r²SCAN+D4 gives YBr3 (yttrium bromide) (P6_3/mmc, hexagonal) a density of 3.49 g/cm³ and an energy above competing phases of 93 meV/atom. When YBr3 (FeCl3 type, R-3) is measured, the density is 3.95 g/cm³. r²SCAN+D4 predicts that P4S4 (tetraphosphorus tetrasulfide) (Cmc2_1, orthorhombic) has a density of 2.02 g/cm³. Experimentally, P4S4 (α, C2/c) has a density of 2.22 g/cm³.